Calculations on the band of the antisymmetric Si-H stretch of SiH3 bonded to Si (one mode per cell) at the reacting site after the step Si2H6(g) → Si2H5* + H* (at the two atoms of one dimer (bare Si and bare Si)) on clean Si0.25Ge0.75(001)-2×1 (2.5 nm² cell) with r2SCAN+rVV10 (remark: the product may have lower forms) yield an average length of the stretching bonds of 1.484 angstrom and a bond-parallel Cartesian force constant k_∥ between the two bonded atoms of 16.8 eV/Å².